We ran HSE06 on r2SCAN geometries on a Ga atom (neighbours O at 1.86, 1.88, 1.88 and 1.94 Å; nearest metal Ga at 3.04 Å; 3.99 Å from the defect) at an O vacancy holding one H (charge 0; as H on metal; the missing O was bonded to 1 Ga and 3 Zn; nearest metals Zn at 1.4 Å, Ga at 1.8 Å, Ga at 3.2 Å, Zn at 3.4 Å and Ga at 3.6 Å) in amorphous phase of In-Ga-Zn-O with 1:3:2 cation stoichiometry (remark: a learned potential made the glass; this form is never the stable one in HSE06) and found that its net s spin on the atom (in its PAW sphere) is 0.002 electrons, its net p spin on the atom (in its PAW sphere) is 0.002 electrons and its net d spin on the atom (in its PAW sphere) is 0.000 electrons. When an O atom (bonded to 2 In and 1 Zn; 3.71 Å from the defect) at an O vacancy holding one H (charge +1; as H on metal; the missing O was bonded to 2 In and 1 Zn; nearest metals In at 2.0 Å, In at 2.2 Å, Zn at 2.6 Å, Ga at 3.4 Å and Ga at 3.6 Å) in amorphous InGaZnO4 is calculated with LAK on r2SCAN geometries (remark: such values missed their lab check; a learned potential made the glass; includes a lasting rearrangement of the glass), the quadrupole coupling C_Q of ¹⁷O is 4.59 MHz. When the Al-terminated θ-CuAl2(110)/O/Al2-terminated θ-CuAl2(110) junction with 3.3 O atoms/nm² (listed in order from bottom to top, close-packed rows aligned in plane) is calculated with r2SCAN + Landauer transport (remark: this method missed its lab check on sharp joins of pure metals; an idealized interface), the specific resistance is 0.488 fΩ m², the mean electron reflection probability is 30.4 % and the Landauer conductance per area is 0.6230 ×10¹⁵ S/m². We ran transition-state theory on ωB97M-V//r2SCAN+rVV10 on the reaction [C2H3O2]* + AlMe3 → Me* + [C2H3O2]AlMe2* (AlMe3 = trimethylaluminium) at a full inhibitor layer of acetic acid (bound by AcOH + OH* → C2H3O2* + H2O; 5.4 per nm²) on OH-terminated amorphous Al2O3 (7.2 OH nm⁻²) (surface cell area 1.11 nm², p = 10 Pa) (remark: not checked against measurements; from a constrained structure, not a true saddle; one patch of a glass that a learned potential made; the reference layer relaxed to a lower form; the slab has a lower form; with estimated vibrations) and found that its log10 of the rate constant of the reaction from the adsorbed state in s⁻¹ (250 °C) is -6.6. We ran r2SCAN on H_i migration in monoclinic ZrO2 in P21/c (path: the lowest for long-range travel within one plane, charge -1) (remark: not checked against measurements) and found that its migration barrier at a hydrostatic volume change of -1.5% is 1.480 eV, its migration barrier at a hydrostatic volume change of +1.5% is 1.484 eV, its migration barrier at +2% biaxial strain in the (001) plane is 1.477 eV, its migration barrier at -1% strain under uniaxial stress along [100] is 1.452 eV and its migration barrier at +1% strain under uniaxial stress along [100] is 1.520 eV. When methoxo(methyl)bis(methylcyclopentadienyl)hafnium adsorbed on amorphous SiO2 with Si-bound CH3 groups at an areal density of 4.1 nm⁻² (surface cell area 1.45 nm², p = 10 Pa) is calculated with transition-state theory on optB88-vdW//r2SCAN+rVV10 (remark: not checked against measurements; one patch of a glass that a learned potential made; the slab may have a lower form), the log10 of the equilibrium fractional coverage by the intact molecule, ignoring reactions (250 °C) is -6.0. When a freestanding 1 nm (111) film of Co in Fm-3m (5-layer slab at 300 K, current in the [1-21] direction) is calculated with PBEsol (remark: not checked against measurements; a lower magnetic state may have been missed), the ballistic conductance per width (Fermi level shifted by -0.2 eV) is 14.7 G₀/nm, the ballistic conductance per width (Fermi level shifted by -0.1 eV) is 15.1 G₀/nm, the ballistic conductance per width (Fermi level shifted by +0.1 eV) is 17.0 G₀/nm and the ballistic conductance per width (Fermi level shifted by +0.2 eV) is 16.6 G₀/nm. When an isolated pair of neutral Na and I atoms (lowest electronic state found, classical scattering by the repulsive part of the potential, by centre-of-mass energy) is calculated with scalar-relativistic CCSD(T) (remark: not checked against measurements; less sure, as one determinant describes the pair poorly), the momentum-transfer cross section (at 3000 eV) is 0.521 Å².